PBEsol on r2SCAN geometries gives Si substituting for Ru in amorphous Ru<sub>72</sub>B<sub>28</sub> (site-averaged) (remark: not checked against measurements; a learned potential made the glass; some hops end in hardly any well; other atoms move most in some hops; sites were chosen for an easy hop of the host's atom) a barrier to hop into a neighbouring Ru vacancy of 0.81 eV.